r2SCAN+rVV10 gives a free-standing (110) film of 6 cation layers cut from tetragonal (P42/nmc) HfO2 (indexed on a 3.6 × 3.6 × 5.2 Å cell, with 2 NH3 taken up on each face per 26 Å² cell) (remark: not checked against measurements) a polymorph energy of the bulk from which the slab was cut, measured from the monoclinic (P21/c) bulk of 127.8 meV per cation.